Simulation summary

## CrCs2Te2 [Ibam, #72]
r2SCAN results
calculated energy band gap: 0.0 eV

## Pd16B3 [C2/c]
r2SCAN results
proportion of the positive part of the thermal expansion coefficient α at 300 K cancelled by phonons with Grüneisen parameter γ < 0, from the r2SCAN functional: 0.00 %
αV/3 at 300 K (r2SCAN, full QHA): 12.2 ×10⁻⁶ K⁻¹
r2SCAN mismatch in average coefficient of linear thermal expansion over 300–1000 K against a target of 8 × 10⁻⁶/K: 3.9 ×10⁻⁶ K⁻¹

## Mn2TiO6 [C2/m]
r2SCAN results
formation energy per atom: -2.4 eV per atom

## RhSi2 [Fm-3m], start: r²SCAN
G0W0@r2SCAN results
τe at 2 eV (G₀W₀): 16.1 fs
G0W0 electron inelastic mean free path at 2 eV: 9.8 nm
hot-hole lifetime at 2 eV (G0W0): 7.8 fs
G0W0 hole inelastic mean free path at 2 eV: 4.5 nm
G0W0 electron inelastic mean free path at 5 eV: 2.2 nm

## LiO3Pa [R-3c, #167], gap: G0W0
the Bethe-Salpeter equation (on r2SCAN's bands) results
Bethe-Salpeter binding energy Eb of the first singlet exciton: 1.067 eV
first bright exciton energy above S1: 319 meV
offset above S1 of the lowest singlet exciton that is not optically dark: 241 meV
total oscillator strength density of the lowest-lying bright exciton: 0.13 per nm³
f_osc (first bright exciton, optimal polarization): 0.4 per nm³
singlet–triplet energy gap ΔEST: 211.2 meV

## Cd3FeSe4 [Pmm2], (122) surface
r2SCAN results
specific surface energy: 0.4 J/m²

## K2GaAlSn4 [P21]
r2SCAN results
calculated energy band gap: 0.8 eV

## half-Heusler MgCuSb [F-43m]
PBEsol results
crystal density: 5.95 g/cm³
density of states at the Fermi level: 0.14 per eV per atom

## Ge5La [Immm, #71]
PBEsol results
net magnetization: 0.0 μ_B/atom

## In2Sn [P-3m1, #164], (10-13)-oriented surface
r2SCAN+rVV10 results
specific surface energy: 0.4 J/m²

## Al14Ge2La6Sb19Sn18 [P-3m1, #164], gap: HSE06, wavelength: 365, period: 100, width: 30, height: 150
r2SCAN, with independent particles results
real part of the film's complex refractive index at 365 nm: 3.87
k (film, λ = 365 nm): 2.45

## B2F3H7P2 [P1, #1]
r2SCAN+rVV10 results
volume per atom: 11 Å^3/atom

## C40 Si2Ta [P6222, #180], (22-43)-oriented surface
r2SCAN+rVV10 results
specific surface energy: 2.5 J/m²

## Cu4GdMn [F-43m, #216]
r2SCAN results
elastic shear modulus: 44 GPa
modulus of elasticity in tension: 117 GPa

## BaHfS3 [P63/mmc, #194], (10-10)-oriented surface
r2SCAN results
specific surface energy: 0.6 J/m²

## Y2Cu3Zn8Al6 [R-3m], (01-11) surface
PBEsol results
specific surface energy: 1.3 J/m²

## suredaite (PbS3Sn)
r2SCAN+rVV10 results
elastic shear modulus: 23 GPa
modulus of elasticity in tension: 57 GPa

## brannerite CdO6V2
r2SCAN+U results
calculated lowest direct bandgap: 2.64 eV

## scheelite-type PbWO4 [I41/a], temperature: 300
Boltzmann equation in r2SCAN results
orientation-averaged phonon thermal conductivity at 300 K from r²SCAN Boltzmann transport calculations: 1.41 W/(m·K)
κ_lat along the lowest-conductivity axis (T = 300 K, BTE, r²SCAN): 1.37 W/(m·K)
κL,max/κL,min at 300 K (r2SCAN, BTE): 1.05
average phonon linewidth-to-frequency ratio at 300 K from the Boltzmann transport equation with r2SCAN: 4.18 %
Wigner coherence term as a fraction of the total lattice thermal conductivity at 300 K (r2SCAN, Boltzmann transport): 22.68 %

## InLiS4Si [Imma, #74]
r2SCAN+rVV10 results
K0: 74 GPa

## As2Sc3Te [P63/mmc, #194], (10-10)-oriented surface
r2SCAN results
electron work function: 3.8 eV

## BiIn2Te4 [I4/m, #87]
r2SCAN+rVV10 results
net magnetization: 0.0 μ_B/atom

## Ga2GeTe4 [I4, #79]
r2SCAN+rVV10 results
elastic shear modulus: 18 GPa
modulus of elasticity in tension: 44 GPa

## B4O12Si3 [C2, #5]
r2SCAN+rVV10 results
volume per atom: 11 Å^3/atom

## Hg2GeSe4 [I-4], carriers: holes
a thermal average over PBEsol's bands (fitted to HSE06's, with spin-orbit coupling) results
conductivity effective mass of holes from the HSE06 band structure: 0.687 m_e

## Li2MgO4Ti [Pmn21, #31]
r2SCAN results
net magnetization: 0.0 μ_B/atom

## CuO2Pd [Pmmm, #47], temperature: 300
Boltzmann equation in the hybrid HSE06 results
HSE06 mean relative line width of the phonon modes at 300 K from the Peierls-Boltzmann equation: 0.58 %
relative coherence contribution to the lattice thermal conductivity at 300 K (BTE, HSE06): 0.13 %

## ordered Ba0.75Sr0.25Si2 [P-4m2, #115]
r2SCAN results
volume per atom: 25 Å^3/atom

## ZnBe2O3 [Imm2]
r2SCAN results
K0: 194 GPa

## Bi3Sm [Pm-3m, #221], (100)-oriented surface
r2SCAN+rVV10 results
electron work function: 4.3 eV

## AgCuMg2Sb2 [I-4c2, #120]
r2SCAN results
K0: 67 GPa

## Ru4ScTh [F-43m, #216]
r2SCAN results
K0: 183 GPa